Calculated properties

We ran r2SCAN on Mo6Mg3K2O16 (P-3m1) and found that its D_calc is 4.78 g/cm³, its formation energy with respect to competing phases is 35 meV per atom and its cohesive energy is 5.50 eV per atom.
When Ba3O8 (I4/mmm) is calculated with r2SCAN, the D_calc is 4.50 g/cm³, the formation energy with respect to competing phases is 48 meV per atom and the cohesive energy is 4.29 eV per atom.
We ran PBEsol on Al4WSi2 (Cmcm) and found that its D_calc is 5.17 g/cm³, its formation energy with respect to competing phases is 193 meV per atom and its electronic density of states at the Fermi level N(EF) is 0.33 per eV per atom.
We ran r2SCAN on BiAlRu2ReTi3Na (I-4m2) and found that its D_calc is 8.02 g/cm³, its cohesive energy is 5.15 eV per atom and its electronic density of states at the Fermi level N(EF) is 0.35 per eV per atom.
We ran r2SCAN on V2NbC2 (R-3m) and found that its D_calc is 6.53 g/cm³, its formation energy with respect to competing phases is 64 meV per atom, its cohesive energy is 6.77 eV per atom and its electronic density of states at the Fermi level N(EF) is 0.49 per eV per atom.
When SnHf3N2 (P-6m2) is calculated with r2SCAN, the D_calc is 12.72 g/cm³, the cohesive energy is 6.64 eV per atom and the electronic density of states at the Fermi level N(EF) is 0.262 per eV per atom.
When Al3CuO6 (P-1) is calculated with r2SCAN, the D_calc is 4.57 g/cm³, the formation energy with respect to competing phases is 43 meV per atom and the cohesive energy is 5.77 eV per atom.
When calcite CaCO3 (R-3c) is calculated with r²SCAN+rVV10, the D_calc is 2.75 g/cm³, the formation energy with respect to competing phases is 10 meV per atom and the cohesive energy is 6.15 eV per atom. Measurements on it find a density of 2.71 g/cm³ (calcite, at STP) and a cohesive energy of 2850 kJ/mol (standard enthalpy of atomization).
We ran r2SCAN on Nd3Y2Ge3 (P63/mcm) and found that its D_calc is 6.36 g/cm³, its formation energy with respect to competing phases is 13 meV per atom and its electronic density of states at the Fermi level N(EF) is 0.65 per eV per atom.
We ran r2SCAN on VTa2LaO9 (P21) and found that its D_calc is 7.02 g/cm³, its formation energy with respect to competing phases is 61 meV per atom and its cohesive energy is 6.98 eV per atom.
We ran r2SCAN on AgMg3Ca2As4 (P-3m1) and found that its D_calc is 4.04 g/cm³, its formation energy with respect to competing phases is 62 meV per atom, its cohesive energy is 3.29 eV per atom and its electronic density of states at the Fermi level N(EF) is 0.36 per eV per atom.
When Li2VO4H (P21) is calculated with r²SCAN+rVV10, the D_calc is 2.58 g/cm³ and the cohesive energy is 4.99 eV per atom.
When CoZr3Si3 (Pnma) is calculated with r2SCAN, the D_calc is 6.04 g/cm³, the formation energy with respect to competing phases is 59 meV per atom, the cohesive energy is 5.98 eV per atom and the electronic density of states at the Fermi level N(EF) is 0.58 per eV per atom.
When GaCu17P9 (I-4m2) is calculated with r2SCAN, the D_calc is 6.42 g/cm³, the formation energy with respect to competing phases is 30 meV per atom, the cohesive energy is 3.80 eV per atom and the electronic density of states at the Fermi level N(EF) is 0.37 per eV per atom.
We ran r2SCAN on PtIrGe2 (Pmn21) and found that its D_calc is 13.90 g/cm³, its formation energy with respect to competing phases is 7 meV per atom, its cohesive energy is 5.59 eV per atom and its electronic density of states at the Fermi level N(EF) is 0.14 per eV per atom.
When Ac2BaO4 (R-3m) is calculated with r2SCAN, the D_calc is 8.05 g/cm³, the formation energy with respect to competing phases is 8 meV per atom and the cohesive energy is 6.26 eV per atom.
When IrY2Ge (P21/m) is calculated with r2SCAN, the D_calc is 8.20 g/cm³, the formation energy with respect to competing phases is 23 meV per atom, the cohesive energy is 5.75 eV per atom and the electronic density of states at the Fermi level N(EF) is 0.71 per eV per atom.
We ran r²SCAN+rVV10 on ZnMgCuTe3 (C2/m) and found that its D_calc is 5.28 g/cm³, its formation energy with respect to competing phases is 127 meV per atom, its cohesive energy is 2.94 eV per atom and its electronic density of states at the Fermi level N(EF) is 0.39 per eV per atom.
We ran r2SCAN on GaMgBaLiSiN4 (I-4) and found that its D_calc is 4.73 g/cm³, its formation energy with respect to competing phases is 30 meV per atom and its cohesive energy is 4.55 eV per atom.
When GaTeI (Pnnm) is calculated with r2SCAN, the D_calc is 4.75 g/cm³, the formation energy with respect to competing phases is -30 meV per atom and the cohesive energy is 2.63 eV per atom. As measured, GaTeI (phase not stated) has a density of 4.75 g/cm³.
We ran r2SCAN on CdTe and found that its D_calc is 5.65 g/cm³ and its cohesive energy is 2.24 eV per atom. In the lab, CdTe (F-43m) shows a density of 5.85 g/cm³ (polycrystal, hot-pressed) and a cohesive energy of 96 kcal/mol (four-coordinate structure).
When SnRh2Te (Pmn21) is calculated with r²SCAN+rVV10, the D_calc is 10.10 g/cm³, the formation energy with respect to competing phases is 26 meV per atom, the cohesive energy is 4.86 eV per atom and the electronic density of states at the Fermi level N(EF) is 0.41 per eV per atom.
We ran HSEsol on ordered GeSe0.8S0.2 (C2/m) and found that its D_calc is 5.62 g/cm³ and its formation energy with respect to competing phases is 81 meV per atom.
We ran r²SCAN+rVV10 on Ra2P2S6 (P31m) (non-spin-polarized) and found that its D_calc is 4.60 g/cm³ and its cohesive energy is 4.24 eV per atom.